Simulation summary

Calculations on orthorhombic Ba$_{3}$SSe$_{2}$ (Immm, orthorhombic) with GGA-PBEsol yield a static k value of 14.4.
Calculations on hexagonal CaClNSr (P6$_{3}$mc, hexagonal) with r2SCAN meta-GGA yield a static k value of 13.1.
With r2SCAN+D3(BJ), we obtain for tetragonal Ga$_{3}$N$_{4}$Y (I-42m, tetragonal) a static k value of 11.5.
Calculations on cubic Cl$_{3}$MgRb (under biaxial strain of -0.5% in the (110) plane) with GGA-PBEsol yield a static k value of 9.2.